DFT results

triclinic Ba2PdH2S10O34 (P-1, triclinic); HSE06; computed smallest valence-to-conduction band separation at the same k-point 3.83 eV; computed energy gap including spin-orbit interaction 3.80 eV
monoclinic GaRhCl6 (C2, monoclinic); HSE06; computed smallest valence-to-conduction band separation at the same k-point 3.55 eV; computed energy gap including spin-orbit interaction 3.47 eV
tetragonal Cs3HgH5 (I4/mcm, tetragonal); r2SCAN; computed smallest valence-to-conduction band separation at the same k-point 3.18 eV; computed energy gap including spin-orbit interaction 3.13 eV
OsBr6Cl2 (P21/c); r²SCAN+rVV10; computed smallest valence-to-conduction band separation at the same k-point 0.42 eV; computed energy gap including spin-orbit interaction 0.28 eV
rhombohedral Mg2Sc3VS8 (R-3m, rhombohedral); HSE06; computed smallest valence-to-conduction band separation at the same k-point 2.12 eV
monoclinic C2HAgN4O2 (P21/c, monoclinic); HSE06; computed smallest valence-to-conduction band separation at the same k-point 2.91 eV; computed energy gap including spin-orbit interaction 2.77 eV
rhombohedral NaLi2PuCl6 (R3, rhombohedral); r2SCAN; computed smallest valence-to-conduction band separation at the same k-point 1.14 eV; computed energy gap including spin-orbit interaction 0.98 eV
orthorhombic FrLaZnSe3 (Cmcm, orthorhombic); HSE06; computed smallest valence-to-conduction band separation at the same k-point 2.98 eV; computed energy gap including spin-orbit interaction 2.85 eV; computed minimum direct band gap with spin-orbit coupling 2.85 eV
orthorhombic HoTeI (Pmmn, orthorhombic); HSE06 (remark: 4f levels left out); computed smallest valence-to-conduction band separation at the same k-point 2.01 eV; computed energy gap including spin-orbit interaction 1.73 eV; computed minimum direct band gap with spin-orbit coupling 1.76 eV
AgIn2Po3I (Cm); HSE06; computed smallest valence-to-conduction band separation at the same k-point 0.58 eV; computed energy gap including spin-orbit interaction 0.00 eV
trigonal CsMnMoCl6 (P312, trigonal); r²SCAN+U+rVV10; computed smallest valence-to-conduction band separation at the same k-point 3.69 eV
KHTeOF4 (P21); HSE06; computed smallest valence-to-conduction band separation at the same k-point 6.97 eV; computed energy gap including spin-orbit interaction 6.69 eV; computed minimum direct band gap with spin-orbit coupling 6.88 eV
AuOsBr6 (C2/m); HSE06; computed smallest valence-to-conduction band separation at the same k-point 1.31 eV
monoclinic C4H14Ga2N2Se5 (C2/c, monoclinic); HSE06; computed smallest valence-to-conduction band separation at the same k-point 2.70 eV; computed energy gap including spin-orbit interaction 2.66 eV
Li2H2Te (Immm); HSE06; computed smallest valence-to-conduction band separation at the same k-point 4.23 eV; computed energy gap including spin-orbit interaction 3.53 eV; computed minimum direct band gap with spin-orbit coupling 4.05 eV
monoclinic CrV2Te3Se (Cm, monoclinic); HSE06; computed smallest valence-to-conduction band separation at the same k-point 0.58 eV